Simulation summary

| compound | space group | system | functional | remark | result |
|---|---|---|---|---|---|
| Cs1 Ge4 Li12 Na3 O16 | I4/m | CB electrons | HSE06 + spin-orbit coupling | - | maximum power factor per unit relaxation time (PF/τ) at 300 K 2.9 ×10¹⁰ W/(m K² s); maximum power factor per unit relaxation time (PF/τ) at 600 K 8.0 ×10¹⁰ W/(m K² s); maximum power factor per unit relaxation time (PF/τ) at 900 K 14 ×10¹⁰ W/(m K² s) |
| Sc3IrO6 | R-3 | - | r2SCAN meta-GGA | - | heat of formation -3.03 eV atom⁻¹ |
| Cs2 Pd3 S4 | Fmmm | - | r2SCAN + spin-orbit coupling | The undoped crystal's own electrons and holes change the coefficient by 10 μV/K or more up to 10¹⁸ per cm³ at 900 K, and the second set's often at heavier doping and lower temperature too. Those values hang on the gap, and on giving electrons and holes the same relaxation time. r2SCAN usually makes a gap too narrow. HSE06 gives these bands a gap of 2.35 eV | ratio of electrical conductivity to relaxation time at 900 K without doping 0.0014 ×10¹⁸ per Ω m s |
| Ag1 Au1 Ba1 Ge1 Se4 | C2 | - | HSE06 + spin-orbit coupling | - | intrinsic carrier conc. (T = 600 K) 7.8e+15 per cm³; intrinsic carrier conc. (T = 900 K) 2.1e+17 per cm³ |
| Ga2MoO4(SeO3)2 | Pnma | - | r2SCAN meta-GGA | - | r.m.s. amplitude of vibration of selenium parallel to the a axis at 298 K 0.078 Å; rms displacement u_rms of Se along [010] at T = 298 K 0.079 Å; rms thermal displacement of Se atoms parallel to c at 298 K 0.080 Å; r.m.s. amplitude of vibration of oxygen parallel to the a axis at 298 K 0.105 Å; rms displacement u_rms of O along [010] at T = 298 K 0.093 Å; rms thermal displacement of O atoms parallel to c at 298 K 0.105 Å |
| Cu1 La1 O3 | Pbcm | absolute temperature 300 K | r2SCAN meta-GGA | - | a-axis phonon thermal conductivity κph 8.4 W/m-K; κL along b 7.5 W/m-K; phonon thermal conductivity parallel to c 12 W/m-K |
| chalcopyrite zinc silicon diphosphide | I-42d | CB electrons | r2SCAN + spin-orbit coupling | - | 900 K Seebeck coefficient when doped to 1e+18 carriers per cubic centimeter -645 μV/K; 900 K Seebeck coefficient when doped to 1e+19 carriers per cubic centimeter -448 μV/K; 900 K Seebeck coefficient when doped to 1e+20 carriers per cubic centimeter -257 μV/K; 900 K Seebeck coefficient when doped to 1e+21 carriers per cubic centimeter -103 μV/K |
| O6 Pb1 Ti2 | C2/m | CB electrons | HSE06 + spin-orbit coupling | - | 600 K Seebeck coefficient when doped to 1e+18 carriers per cubic centimeter -562 μV/K; 600 K Seebeck coefficient when doped to 1e+19 carriers per cubic centimeter -366 μV/K; 600 K Seebeck coefficient when doped to 1e+20 carriers per cubic centimeter -188 μV/K; 600 K Seebeck coefficient when doped to 1e+21 carriers per cubic centimeter -70 μV/K |
| O1 S1 Sb2 Se1 | C2/m | hole carriers | r2SCAN + spin-orbit coupling | The undoped crystal's own electrons and holes change the coefficient by 10 μV/K or more up to 10¹⁸ per cm³ at 900 K, and the second set's often at heavier doping and lower temperature too. Those values hang on the gap, and on giving electrons and holes the same relaxation time. r2SCAN usually makes a gap too narrow. HSE06 gives these bands a gap of 1.57 eV | maximum power factor per unit relaxation time (PF/τ) at 300 K 12 ×10¹⁰ W/(m K² s); maximum power factor per unit relaxation time (PF/τ) at 600 K 24 ×10¹⁰ W/(m K² s); maximum power factor per unit relaxation time (PF/τ) at 900 K 32 ×10¹⁰ W/(m K² s) |
| Ca6 F1 N1 Sn2 | Fm-3m | - | r2SCAN meta-GGA | - | phonon free energy at 50 K 34 meV per atom; phonon free energy at 100 K 30 meV per atom; phonon free energy at 200 K 12 meV per atom; phonon free energy at 298 K -17 meV per atom; phonon free energy at 600 K -147 meV per atom; phonon free energy at 1000 K -379 meV per atom |
| Ca3WO6 | C2/m | electrons | r2SCAN + spin-orbit coupling | - | 600 K Seebeck coefficient when doped to 1e+18 carriers per cubic centimeter -716 μV/K; 600 K Seebeck coefficient when doped to 1e+19 carriers per cubic centimeter -517 μV/K; 600 K Seebeck coefficient when doped to 1e+20 carriers per cubic centimeter -321 μV/K; 600 K Seebeck coefficient when doped to 1e+21 carriers per cubic centimeter -139 μV/K |
| monoclinic Ga2S3 | Cc | holes | HSE06 + spin-orbit coupling | - | 300 K Seebeck coefficient when doped to 1e+18 carriers per cubic centimeter 599 μV/K; 300 K Seebeck coefficient when doped to 1e+19 carriers per cubic centimeter 402 μV/K; 300 K Seebeck coefficient when doped to 1e+20 carriers per cubic centimeter 219 μV/K; 300 K Seebeck coefficient when doped to 1e+21 carriers per cubic centimeter 74 μV/K |
| Ca3 Mg1 Sn2 | Ibam | - | r2SCAN meta-GGA | - | maximum phonon frequency 257 cm^-1; average phonon frequency ⟨ω⟩ 136 cm^-1; first-moment Debye temperature 260 K; maximum phonon gap 0 cm^-1; ZPE 25.3 meV per atom; specific heat at constant volume at 298 K 0.376 J/g·K |
| lanthanum stannate (La2Sn2O7) | Fd-3m | hole carriers | r2SCAN + spin-orbit coupling | - | maximum power factor per unit relaxation time (PF/τ) at 300 K 18 ×10¹⁰ W/(m K² s); maximum power factor per unit relaxation time (PF/τ) at 600 K 33 ×10¹⁰ W/(m K² s); maximum power factor per unit relaxation time (PF/τ) at 900 K 38 ×10¹⁰ W/(m K² s) |
| Ca5 Nb4 O15 | P-3m1 | - | r2SCAN meta-GGA | - | theoretical E_gap 3.12 eV |
| Ga1 O6 Sb1 Zn2 | R3 | - | r2SCAN meta-GGA | signs depend on the cell's orientation | ionic contribution to the Pockels coefficient r13 -0.55 pm/V; ionic contribution to the Pockels coefficient r51 -0.25 pm/V; ionic contribution to the Pockels coefficient r11 -0.19 pm/V; ionic contribution to the Pockels coefficient r22 0.33 pm/V; ionic contribution to the Pockels coefficient r33 0.09 pm/V; ionic contribution to the Pockels coefficient r41 -0.06 pm/V |